DFT results

r²SCAN predicts that Br migration by the interstitial mechanism in monoclinic HfO2 (space group P21/c) (path: the lowest for long-range travel within one plane, charge +1) (remark: a rival form or path lies close; not checked against measurements) has a migration barrier at a hydrostatic volumetric strain of -1.5% of 1.763 eV, a migration barrier at a hydrostatic volumetric strain of +1.5% of 1.623 eV, a diffusion barrier at -2% equibiaxial strain in the (001) plane of 2.170 eV, a migration energy at -1% strain under uniaxial stress along [100] of 1.701 eV and a migration energy at +1% strain under uniaxial stress along [100] of 1.704 eV.
r²SCAN gives interstitial tungsten (W_i) diffusion in θ-Al2O3 (path: the lowest for long-range travel along one line, charge +2) (remark: a rival form or path lies close; the supercell may bias an open shell's anisotropy; not checked against measurements) a migration barrier at a hydrostatic volumetric strain of -1.5% of 1.119 eV, a migration barrier at a hydrostatic volumetric strain of +1.5% of 1.206 eV, a diffusion barrier at +2% equibiaxial strain in the (001) plane of 1.270 eV, a migration energy at -1% strain under uniaxial stress along [100] of 1.242 eV and a migration energy at +1% strain under uniaxial stress along [100] of 1.096 eV.
r²SCAN gives interstitial vanadium diffusion in AlN (path: the lowest for long-range travel within one plane, charge +2) (remark: depends on the cell's size; a rival form or path lies close; the supercell may bias an open shell's anisotropy; a doubtful electronic state; not checked against measurements) a migration barrier at a hydrostatic volumetric strain of -1.5% of 2.768 eV, a migration barrier at a hydrostatic volumetric strain of +1.5% of 2.572 eV, a diffusion barrier at +2% equibiaxial strain in the (001) plane of 2.826 eV, a minimum hopping barrier among orientations at ε = -1% under uniaxial stress σ ∥ [100] of 2.624 eV and a minimum hopping barrier among orientations at ε = +1% under uniaxial stress σ ∥ [100] of 2.693 eV.
PBEsol predicts that P migration by the vacancy mechanism in rock-salt TiN (space group Fm-3m) (path: the lowest for long-range travel, on N's site, paired with a vacancy of N) (remark: a rival form or path lies close; not checked against measurements) has a migration barrier at a hydrostatic volumetric strain of -1.5% of 3.726 eV, a migration barrier at a hydrostatic volumetric strain of +1.5% of 3.367 eV, an activation energy for migration in the most favorable orientation, (001) biaxial strain of -2% of 3.751 eV, an activation energy for migration in the most favorable orientation, (001) biaxial strain of +2% of 2.970 eV, a minimum hopping barrier among orientations at ε = -1% under uniaxial stress σ ∥ [100] of 3.530 eV and a minimum hopping barrier among orientations at ε = +1% under uniaxial stress σ ∥ [100] of 3.422 eV.